Computed values

Li4RhCuSn2 [P-4m2] / r2SCAN / closest Li–Sn contact distance: 2.69 Å / closest Rh–Sn contact distance: 2.69 Å / closest Li–Cu contact distance: 2.70 Å / shortest Li–Li distance: 2.70 Å